Within r2SCAN, amorphous HfO2 with a La3Y metal gate (remark: a learned potential made the glass; this method failed a lab check: effective work function on HfO₂) is found to have a gate electrode EWF of 3.347 eV.
Ba0.5Sr0.5HfO3/SrSnO3 on SrSnO3(001) was studied in a dielectric-dependent hybrid+SOC (remark: this method failed a lab check: barrier for electrons), where its ΔE_c (SrSnO3 relative to Ba0.5Sr0.5HfO3) equals -1.947 eV.
Within r2SCAN+rVV10 with HSE06 band edges, cubic LaNi2(110) on a cubic AlAs(110) substrate (remark: this method failed a lab check: a barrier's change between two metals on one substrate) is found to have an electron barrier height of 0.86 eV and a hole barrier height of 1.12 eV.
Within r2SCAN+rVV10, a film of tetragonal AgAlSe2(110) on tetragonal CdGeAs2(110), coincidence cell 3 is found to have a work of separation of 0.66 J m-2, a minimum distance across the interface of 2.40 angstrom and an interface dipole energy of 0.17 eV.
P6/mmm YGa2(0001) on P21/c NdCuS2(001) was studied in r2SCAN+rVV10 with HSE06 band edges (remark: this method failed a lab check: a barrier's change between two metals on one substrate; 4f levels left out), where its electron barrier height equals 0.59 eV and its hole barrier height equals 1.48 eV.
a film of trigonal MgCl2(0001) on cubic CdTe(110) was studied in r2SCAN+rVV10, where its work of separation equals 0.14 J m-2, its minimum interfacial distance equals 3.76 angstrom and its interface dipole potential equals -0.07 eV.
Within HSE06, the tetragonal AlGaAs2(100) [zincblende (110)]/tetragonal InGaP2(100) [zincblende (110)] heterojunction (remark: not checked against measurements) is found to have a ΔE_v (AlGaAs2 relative to InGaP2) of 0.13 eV and a ΔE_c (AlGaAs2 relative to InGaP2) of 0.10 eV.
Within HSE06+SOC, the interface of Ge0.1875Si0.8125 with Ge0.75Si0.25, (001) orientation, at the in-plane lattice constant of Ge0.75Si0.25 is found to have a ΔE_c (Ge0.75Si0.25 relative to Ge0.1875Si0.8125) of 0.546 eV, a ΔE_v (Ge0.1875Si0.8125 relative to Ge0.75Si0.25) of -0.306 eV, a calculated bandgap of Ge0.1875Si0.8125 of 0.684 eV and a calculated bandgap of Ge0.75Si0.25 of 0.925 eV.
a film of SnSe(100) [Pnma] on tetragonal BaTiO3(210) was studied in r2SCAN+rVV10, where its minimum interfacial distance equals 2.14 angstrom.
Within r2SCAN+rVV10 with HSE06 band edges, the cubic GaSb(110)/tetragonal AlInAs2(100) [zincblende (110)] heterojunction (remark: not checked against measurements) is found to have a ΔE_v (GaSb relative to AlInAs2) of 0.90 eV and a ΔE_c (GaSb relative to AlInAs2) of 0.12 eV.
Within HSE06, the tetragonal CuInS2(103)/tetragonal CuGaS2(103) heterojunction (remark: not checked against measurements) is found to have a ΔE_v (CuInS2 relative to CuGaS2) of 0.06 eV and a ΔE_c (CuInS2 relative to CuGaS2) of -0.93 eV.
Within r2SCAN, the CdZnTe2(001)/Y interface is found to have an interfacial energy per unit area (γ_int) of -2.21 J m-2.